Computed values

* C8H14S4 (space group No. 2): r²SCAN+rVV10 formation energy -0.1 eV per atom
* In2AlF5 (space group No. 15): r²SCAN+rVV10 formation energy -2.9 eV per atom
* Mo2CrB2 (space group Immm): r2SCAN formation energy -0.4 eV per atom
* Ti5Ga (space group No. 189): r2SCAN formation energy -0.2 eV per atom
* SrNb(PO4)2 (space group No. 12): r2SCAN formation energy -2.8 eV per atom
* Ba2CaReO6 (space group Fm-3m): r2SCAN formation energy -2.8 eV per atom
* K2AgPu3O12 (space group No. 12): r2SCAN formation energy -2.2 eV per atom
* KHg2SeBr8 (space group No. 2): r²SCAN+rVV10 formation energy -0.6 eV per atom